{"formula": "cubic diindium trioxide", "case": "P(O), total spin moment of 1 μB in the +4 charge state and 0 μB in the +3 charge state", "xc": "DD-r2SCAN + one-dimensional multiphonon theory with HSE06 coupling", "remark": "it has rearranged away from the named sites; one charge is never the lowest (negative U); one vibration describes it poorly; from an extrapolated curve; near or past the s-wave limit, so it only shows fast capture; such values missed their lab check badly, and real capture can be far faster", "electron capture cross-section σn at 300 K via direct multiphonon emission, defect charge q = +4 before capture [cm²]": 1.9e-15}
{"formula": "InGaZnO4 (indium gallium zinc oxide)", "sg": "P2/m", "case": "H(i)-V(O), cation-ordered structure, O site coordinated by 1 Ga + 3 In, average distance 2.15 Å, total magnetic moment 0 μB for q = +3 and 1 μB for q = +2, metastable configuration for q = +2", "xc": "HISS + one-dimensional multiphonon theory with HSE06 coupling", "remark": "one charge is never the lowest (negative U); the pair isn't bound at some charges; an unsure charge correction; from an extrapolated curve; near or past the s-wave limit, so it only shows fast capture; such values missed their lab check badly, and real capture can be far faster", "electron capture cross-section σn at 300 K via direct multiphonon emission, defect charge q = +3 before capture [cm²]": 1.1e-11}